Computed values

low-density amorphous structure of InGaZnO4 at 5.53 grams per cubic centimetre, O atom (neighbours In at 2.15 Å (which has 6 O), In at 2.18 Å (5 O), In at 2.21 Å (5 O), In at 2.26 Å (5 O), Zn at 2.47 Å (4 O); 2.55 Å from the defect) at interstitial H (charge -1; as H on metal; nearest metals Zn at 1.7 Å, In at 1.9 Å, Zn at 2.9 Å, In at 2.9 Å and In at 3.4 Å) by HSE06 on r2SCAN geometries (remark: such values missed their lab check; a learned potential made the glass; usually not the lowest form at this charge) => quadrupole coupling C_Q of ¹⁷O -0.61 MHz, field-gradient asymmetry η 0.54